monoclinic HgZn₂(SH)S₂Cl (P2₁/m, monoclinic), (001)-oriented surface | r2SCAN+rVV10 (remark: about 1.1 eV less on a face of like energy) | ionisation potential from a semi-local functional 6.92 eV | semilocal EA 5.01 eV